Simulation summary

compound, symmetry, system, method, volume [Å³/atom]
Zn2CdS2Se, Imm2, -, PET-MAD-S 1.6 (machine-learned potential), 22.4
AlGaIn2O6, R3, ε_biax = +1% in the (11-20) plane, DFT-PBEsol, 11.0
ZnMgF4, Cmmm, ε_biax = -2.25% in the (001) plane, DFT (LDA), 10.5
GeSiCSn, Pmm2, -, DFT-PBEsol, 17.8